Computed values

DFT-r2SCAN gives the (110) surface of NbAu in P4/nmm an electron work function of 4.68 eV.
derived from the RPA on the spins' coupling (on r²SCAN+U's orbitals) predicts that K$_2$CoO$_2$ in P2$_1$/c has an absolute total-energy difference between ferromagnetic order and the most favorable alternative spin ordering in the random-phase approximation of 122 meV per magnetic atom.